Crystal	Space group	Case	Functional	Remark	Result
4H-SiC	-	B–vacancy defect pair (B_{Si}–V_{C}), C_h–Si_k site pair, total magnetization 1 μ_B (q = 0) and 0 μ_B (q = -1)	HISS	such barriers missed their lab check, and real ones can be far lower	height of the crossing point above the initial-state minimum in the configuration coordinate diagram, electron capture at q = 0 0.03 eV; Marcus barrier for electron capture in charge state 0 0.00 eV
beta-Ga2O3	-	Ag substitutional on Ga, Ga site type: 6 × O at mean 2.00 Å, spin polarization 1 μB at q = -1 and 0 μB at q = -2	hybrid DFT (HSE06)	such barriers missed their lab check, and real ones can be far lower	height of the crossing point above the initial-state minimum in the configuration coordinate diagram, electron capture at q = -1 0.05 eV; Marcus barrier for electron capture in charge state -1 0.05 eV
InGaZnO4	P2/m, no. 10	P substitutional on O, ordered cation arrangement, O site bonded to 3 In and 1 Zn at 2.12 Å on average, net magnetization 1 μB (q = +6), 0 μB (q = +5)	DFT (r2SCAN)	it has rearranged away from the named sites; one charge is never the lowest (negative U); an unsure charge correction; one charge would lose its carrier to a band; such barriers missed their lab check, and real ones can be far lower	height of the crossing point above the initial-state minimum in the configuration coordinate diagram, electron capture at q = +6 1.07 eV; classical thermal barrier for hole capture from the 1D configuration-coordinate model, starting charge state +5 0.59 eV
α-quartz SiO2	P3221	Mg on Si's site, net spin 1 μB at charge -1 and 0 μB at charge -2	HISS	the carrier changes its orbital on the way; such barriers missed their lab check, and real ones can be far lower	height of the crossing point above the initial-state minimum in the configuration coordinate diagram, electron capture at q = -1 1.88 eV; Marcus barrier for electron capture in charge state -1 2.38 eV; Marcus hole-capture barrier, q = -2 0.81 eV
Si	-	Ti at a substitutional site, total spin moment of 0 μB in the 0 charge state and 1 μB in the -1 charge state	HISS	from an extrapolated curve; such barriers missed their lab check, and real ones can be far lower	height of the crossing point above the initial-state minimum in the configuration coordinate diagram, electron capture at q = 0 1.09 eV
corundum (Al2O3)	-	Br substitutional on O, total spin moment of 0 μB in the +5 charge state and 1 μB in the +4 charge state	hybrid DFT (HSE06)	it has rearranged away from the named sites; one charge is never the lowest (negative U); an unsure charge correction; such barriers missed their lab check, and real ones can be far lower	classical thermal barrier for hole capture from the 1D configuration-coordinate model, starting charge state +4 0.13 eV; Marcus hole-capture barrier, q = +4 0.11 eV
β-Si3N4	-	Ir substitutional on Si, total spin moment of 0 μB in the +1 charge state and 1 μB in the 0 charge state	HISS	such barriers missed their lab check, and real ones can be far lower	classical thermal barrier for hole capture from the 1D configuration-coordinate model, starting charge state 0 0.45 eV; Marcus hole-capture barrier, q = 0 0.37 eV
Ge	-	Sn–H defect pair (Sn_{Ge}–H_{i}), M_tot = 0 μ_B at q = +1, M_tot = 1 μ_B at q = 0, metastable state at q = 0	hybrid DFT (HSE06)	one charge is never the lowest (negative U); the pair isn't bound at some charges; depends on the cell's size; from an extrapolated curve; such barriers missed their lab check, and real ones can be far lower	height of the crossing point above the initial-state minimum in the configuration coordinate diagram, electron capture at q = +1 0.09 eV; Marcus barrier for electron capture in charge state +1 0.05 eV
monoclinic HfO2	-	B in an interstitial position, M_tot = 1 μ_B at q = +2, M_tot = 0 μ_B at q = +1, metastable state at q = +1	hybrid DFT (HSE06)	one charge is never the lowest (negative U); the host also self-traps holes; such barriers missed their lab check, and real ones can be far lower	classical thermal barrier for hole capture from the 1D configuration-coordinate model, starting charge state +1 0.83 eV; Marcus hole-capture barrier, q = +1 0.79 eV
wurtzite GaN	P63mc	Sr on Ga's site, net spin 2 μB at charge +1 and 1 μB at charge 0	HISS	from an extrapolated curve; such barriers missed their lab check, and real ones can be far lower	height of the crossing point above the initial-state minimum in the configuration coordinate diagram, electron capture at q = +1 2.19 eV
zinc blende SiGe	F-43m, no. 216	Tc substitutional on Si, ordered alloy, total magnetic moment 1 μB for q = 0 and 0 μB for q = -1	DD-r2SCAN	such barriers missed their lab check, and real ones can be far lower	height of the crossing point above the initial-state minimum in the configuration coordinate diagram, electron capture at q = 0 1.50 eV; Marcus barrier for electron capture in charge state 0 1.77 eV; classical thermal barrier for hole capture from the 1D configuration-coordinate model, starting charge state -1 0.78 eV; Marcus hole-capture barrier, q = -1 0.59 eV
monoclinic ZrO2	P21/c	vacancy of Zr, net spin 0 μB at charge -2 and 1 μB at charge -3, in a metastable form at charge -3	HISS	one charge is never the lowest (negative U); a lower electronic state was found; the carrier changes its orbital on the way; one vibration describes it poorly; the host also self-traps holes; such barriers missed their lab check, and real ones can be far lower	classical thermal barrier for hole capture from the 1D configuration-coordinate model, starting charge state -3 0.59 eV
wurtzite ZnO	P63mc	vacancy of Zn, net spin 2 μB at charge 0 and 1 μB at charge -1	DFT (r2SCAN)	from an extrapolated curve; such barriers missed their lab check, and real ones can be far lower	height of the crossing point above the initial-state minimum in the configuration coordinate diagram, electron capture at q = 0 0.69 eV
CuAu-type InGaAs2	-	Pt substitutional on Ga, total spin moment of 1 μB in the 0 charge state and 0 μB in the -1 charge state	DD-r2SCAN	such barriers missed their lab check, and real ones can be far lower	height of the crossing point above the initial-state minimum in the configuration coordinate diagram, electron capture at q = 0 0.00 eV; Marcus barrier for electron capture in charge state 0 0.00 eV; Marcus hole-capture barrier, q = -1 0.27 eV
HfZrO4	Pc, no. 7	W substitutional on Hf, total spin moment of 2 μB in the 0 charge state and 3 μB in the -1 charge state	hybrid DFT (HSE06)	from an extrapolated curve; such barriers missed their lab check, and real ones can be far lower	height of the crossing point above the initial-state minimum in the configuration coordinate diagram, electron capture at q = 0 0.04 eV; Marcus barrier for electron capture in charge state 0 0.04 eV